Computed values

- InNbO$_3$ in C2/m: PBE net magnetic moment μ 0.00 μ_B/atom
- LiCo$_2$CrS$_4$ in R$\bar{3}$m: r2SCAN net magnetic moment μ 0.00 μ_B/atom
- CuTa(BO$_3$)$_2$ in P$\bar{1}$: HSE06 net magnetic moment μ 0.00 μ_B/atom
- hydrated lime in Pmn2$_1$: r²SCAN+rVV10 net magnetic moment μ 0.00 μ_B/atom
- Hf$_3$Zr$_2$PtSb$_3$ in P6$_3$/mcm: r²SCAN+rVV10 net magnetic moment μ 0.00 μ_B/atom
- Mn$_4$F$_{11}$ in P1: r²SCAN+U+rVV10 net magnetic moment μ 1.13 μ_B/atom
- Li2CoO2 in Immm: r2SCAN net magnetic moment μ 0.00 μ_B/atom
- ordered Cs$_{0.2}$K$_{0.8}$I in Pmma: r2SCAN net magnetic moment μ 0.00 μ_B/atom
- MgZr$_2$Be$_2$ in P4/mbm: PBE net magnetic moment μ 0.00 μ_B/atom
- caesium hexafluorotitanate in Fm$\bar{3}$m: PBE0 net magnetic moment μ 0.00 μ_B/atom
- Cs$_3$Au$_3$Sb$_2$ in I$\bar{4}$3m: r2SCAN net magnetic moment μ 0.00 μ_B/atom
- strontium nickel molybdate in I4/m: r²SCAN+rVV10 net magnetic moment μ 0.00 μ_B/atom
- Co$_3$As$_2$O$_6$ in I$\bar{4}$3m: r²SCAN+U net magnetic moment μ 0.00 μ_B/atom
- Cs2CaTa2O7 in Imm2: r2SCAN net magnetic moment μ 0.00 μ_B/atom
- CsLaIrO$_6$ in P312: r2SCAN net magnetic moment μ 0.00 μ_B/atom
- chromium oxide bromide in Pmmn: r²SCAN+rVV10 (remark: the magnetic order is undecided) net magnetic moment μ 1.00 μ_B/atom
- CaFe4B4 in P42/n: r2SCAN net magnetic moment μ 0.00 μ_B/atom
- P$_2$Te$_3$ in Cm: r²SCAN+rVV10 net magnetic moment μ 0.00 μ_B/atom
- rubidium hexafluorotantalate(V) in R$\bar{3}$: r²SCAN+rVV10 net magnetic moment μ 0.00 μ_B/atom
- Bi$_2$Ge$_3$Te$_6$ in R$\bar{3}$m: r²SCAN+D4 net magnetic moment μ 0.00 μ_B/atom
- BaPbTi$_2$O$_6$ in I4mm: PBE net magnetic moment μ 0.00 μ_B/atom
- potassium vanadium trifluoride in R$\bar{3}$m: r²SCAN+U net magnetic moment μ 0.00 μ_B/atom
- Ag$_2$BaSiSe$_4$ in I$\bar{4}$2m: r²SCAN+rVV10 net magnetic moment μ 0.00 μ_B/atom
- Rb2ScInF6 in Fm-3m: r2SCAN net magnetic moment μ 0.00 μ_B/atom